Computed values

LAK on r2SCAN geometries predicts that an O atom (bonded to 2 In and 1 Ga; 3.44 Å from the defect) at interstitial H (charge -1; as H on metal; nearest metals Ga at 1.6 Å, In at 2.1 Å, In at 2.7 Å, Zn at 3.3 Å and In at 3.4 Å) in amorphous form of InGaZnO₄ (remark: such values missed their lab check; a learned potential made the glass; usually not the lowest form at this charge) has a ¹⁷O quadrupole coupling C_Q (eQV_zz/h) of 4.69 MHz.

LAK on r2SCAN geometries predicts that an O atom (bonded to 2 In, 1 Ga and 1 Zn; to 2 In and 1 Zn without the defect; 2.49 Å from the defect) at interstitial H (charge -1; as H on metal; nearest metals In at 1.8 Å, In at 2.1 Å, Zn at 2.5 Å, Ga at 2.5 Å and Zn at 3.2 Å) in amorphous 4:2:3 indium-gallium-zinc oxide (remark: such values missed their lab check; a learned potential made the glass; usually not the lowest form at this charge) has a ¹⁷O quadrupole coupling C_Q (eQV_zz/h) of -1.87 MHz.